DFT results

dissociative electron attachment to gas-phase SF yielding F⁻ and S
functional: r2SCAN-D4//ωB97X-D3(BJ)
remark: not checked against measurements
thermochemical threshold at 0 K: 0.43 eV

(110)Si/SiO2 structure, Si atom (bonded to 1 H at 1.52 Å, 1 O at 1.72 Å and 3 Si at 2.36 to 2.43 Å; bonded to the added H; 0.5 Å into the Si from the interface) at interstitial H (charge -1; 0.1 Å into the Si from the interface) in a stack
functional: r2SCAN ΔSCF on HSE06 geometries
remark: atoms' shifts narrowly missed their lab check; one small model of the interface; the frozen core made Si's shifts 12% too large in test molecules
ΔE_B(Si 2p) referenced to the mean E_B inside the Si without the defect: -0.09 eV

β-phase ZrF4(100) with a single added ZrF4 unit, ligand transfer F* + Al(CH3)3 → CH3* + AlF(CH3)2, which hands CH3 to the added Zr atom (originally bonded to 6 F), lateral cell area of 1.54 nm²
functional: transition-state theory on r2SCAN+rVV10
remark: this method missed its lab check on barriers; a lower path may exist; the products lie above the transition state
common logarithm of the elementary-step rate constant in s⁻¹ at 150 °C, referenced to the adsorbed state: 6.3
common logarithm of the elementary-step rate constant in s⁻¹ at 250 °C, referenced to the adsorbed state: 7.6
common logarithm of the elementary-step rate constant in s⁻¹ at 350 °C, referenced to the adsorbed state: 8.4

metallic silver (Ag) (Fm-3m), Cu-In complex formed by replacing two Ag atoms with one Cu and one In, separated by 4.13 Å, their lattice sites by 4.11 Å, 4 host atoms adjacent to both, 108-site supercell
functional: r2SCAN
remark: this method missed its lab check on indium's pairs in Cu and Ag
binding energy (positive for attraction): -0.009 eV

aqueous half-reaction [RuF(H2O)5]²⁺ + e⁻ ⇌ [RuF(H2O)5]⁺
functional: PBE0-D3(BJ)/SMD//B3LYP-D4 with 12 explicit outer waters
remark: the method's mean absolute error on like measurements is 0.19 V
E°_red (vs. SHE): -0.01 V

gaseous Zn(OH)(Me-amd)⁺, doublet, cation of: (N,N'-dimethylacetamidinato)(hydroxo)zinc
functional: ωB97X-D3(BJ)
zinc–oxygen distance: 1.763 Å
smallest zinc–nitrogen internuclear separation (central atom to ligand): 2.071 Å
largest Zn–N separation between centre and ligand: 2.101 Å
N-Zn-N bond angle: 63 degrees
smallest N–Zn–O bond angle: 138 degrees
maximum N-Zn-O angle: 159 degrees

AlH(CH3)2* → AlH(CH3)* + CH3* on Al-terminated θ-CuAl2(001) with 21.9 preadsorbed Cu atoms per nm², simulation cell of 1.46 nm² in the surface plane
functional: optB88-vdW//rev-vdW-DF2
remark: the same calculation in rev-vdW-DF2 missed its lab check on clean surfaces' barriers; the surface itself rearranges; the layer rearranges into a lower form than its reference; it may split as it lands; the layer has a lower arrangement that the search missed; counts from the reactant's rearranged layer; the top may be too high, as its layer is in a higher form than the reactant's; the layer is metastable; the top lies below the separated reactants or products
activation energy from the adsorbed reactant: 0.74 eV

bare Pt(111), ordered monolayer of the thiol C12H26S (R-SH → RS* + ½ H2, R = dodecyl), 4.28 molecules per nm², 2 per cell
functional: rev-vdW-DF2
number of gauche defects in the tails: 0 per cell
average number of bonds to the surface: 2.5 per molecule
bond length ⟨r(S_mol–Pt_surf)⟩: 2.43 Å